First-principles data

When SiS2 [P21/c, No. 14] (biaxially strained by +1.5% in the (100) plane, cell otherwise fixed) is calculated with PET-OMAD-S+D3(BJ) (machine-learned potential), the lowest optical phonon at the zone centre (negative if imaginary) is 78.47 cm⁻¹.
We ran LDA on SnSiO4 [Imm2, No. 44] (at a pressure of 7.5 GPa) and found that its theoretical band gap is 2.89 eV.